{"formula": "L12-ordered Cu3Ag", "xc": "EAM (force field)", "remark": "without LO-TO splitting", "highest Γ-point phonon frequency [cm^-1]": 226}
{"formula": "Ba2CoAl", "sg": "No. 160", "xc": "DFT-HSE06", "remark": "without LO-TO splitting", "highest Γ-point phonon frequency [cm^-1]": 255}
{"formula": "Ga4SbSe3", "sg": "No. 139", "xc": "MACE-MPA-0 (machine-learned potential)", "remark": "without LO-TO splitting", "highest Γ-point phonon frequency [cm^-1]": 150}
{"formula": "La3Pd4Pb4", "sg": "No. 71", "xc": "DFT-PBEsol", "remark": "without LO-TO splitting", "highest Γ-point phonon frequency [cm^-1]": 175}
{"formula": "LuMgF5", "sg": "No. 15", "xc": "PET-OMat-S (machine-learned potential)", "remark": "without LO-TO splitting", "highest Γ-point phonon frequency [cm^-1]": 563}
{"formula": "Zr2NiAu", "sg": "No. 26", "xc": "MACE-MPA-0 (machine-learned potential)", "remark": "without LO-TO splitting", "highest Γ-point phonon frequency [cm^-1]": 166}
{"formula": "NbRu5NiAl5", "sg": "I-4m2", "xc": "DFT-PBEsol", "remark": "without LO-TO splitting", "highest Γ-point phonon frequency [cm^-1]": 372}
{"formula": "Hg3Cd2S5", "sg": "R-3m", "xc": "PET-OMat-S (machine-learned potential)", "remark": "without LO-TO splitting", "highest Γ-point phonon frequency [cm^-1]": 228}
{"formula": "CaIrIn", "sg": "No. 62", "xc": "DFT-HSE06", "remark": "without LO-TO splitting", "highest Γ-point phonon frequency [cm^-1]": 207}
{"formula": "Ag5In2", "sg": "P-1", "xc": "PET-OMat-S (machine-learned potential)", "remark": "without LO-TO splitting", "highest Γ-point phonon frequency [cm^-1]": 132}
{"formula": "NbCu", "sg": "P4/mmm", "xc": "DFT (LDA)", "remark": "without LO-TO splitting", "highest Γ-point phonon frequency [cm^-1]": 249}
{"formula": "YZn4Ga", "sg": "No. 65", "xc": "PET-OMat-S (machine-learned potential)", "remark": "without LO-TO splitting", "highest Γ-point phonon frequency [cm^-1]": 238}
{"formula": "AgCd5", "sg": "No. 123", "xc": "DFT-PBEsol", "remark": "without LO-TO splitting", "highest Γ-point phonon frequency [cm^-1]": 137}
{"formula": "PtAg3", "sg": "P63/mmc", "case": "started as Cmcm", "xc": "EAM (force field)", "remark": "without LO-TO splitting", "highest Γ-point phonon frequency [cm^-1]": 184}
{"formula": "LuHgPb", "sg": "No. 194", "xc": "DFT-PBEsol", "remark": "without LO-TO splitting", "highest Γ-point phonon frequency [cm^-1]": 125}
{"formula": "ZrTiPt2Si2", "sg": "No. 160", "xc": "DFT-PBEsol", "remark": "without LO-TO splitting", "highest Γ-point phonon frequency [cm^-1]": 333}
{"formula": "Nb2VMo", "sg": "P4/mmm", "xc": "DFT-r2SCAN", "remark": "without LO-TO splitting", "highest Γ-point phonon frequency [cm^-1]": 263}
{"formula": "Ta2W2Ru", "sg": "No. 139", "xc": "PET-OMat-S (machine-learned potential)", "remark": "without LO-TO splitting", "highest Γ-point phonon frequency [cm^-1]": 205}
{"formula": "MnFe3Ni8", "sg": "No. 69", "xc": "DFT-PBEsol", "remark": "without LO-TO splitting", "highest Γ-point phonon frequency [cm^-1]": 311}
{"formula": "C24H20ClNO2Se2", "sg": "P-1", "xc": "r2SCAN+D3(BJ)", "remark": "without LO-TO splitting", "highest Γ-point phonon frequency [cm^-1]": 3200}
{"formula": "V3Fe4Ga", "sg": "Pmmm", "xc": "DFT-r2SCAN", "remark": "doubtful; without LO-TO splitting", "highest Γ-point phonon frequency [cm^-1]": 293}
{"formula": "ScCuTe2", "sg": "No. 166", "xc": "MACE-MPA-0 (machine-learned potential)", "remark": "without LO-TO splitting", "highest Γ-point phonon frequency [cm^-1]": 202}
{"formula": "rock-salt YN", "sg": "No. 225", "xc": "PET-OMat-S (machine-learned potential)", "remark": "without LO-TO splitting", "highest Γ-point phonon frequency [cm^-1]": 168}
{"formula": "YPt2Ge2", "sg": "No. 129", "xc": "DFT-PBEsol", "remark": "without LO-TO splitting", "highest Γ-point phonon frequency [cm^-1]": 265}